Calculated properties

r2SCAN predicts that a pair of substitutional titanium (replacing aluminum) and interstitial boron atoms in Al in Fm-3m (supercell of 108 sites, pair distance 4.46 Å, 1 shared host neighbour, B with 6 neighbouring Al) has a shortest B-Al distance of 2.12 Å.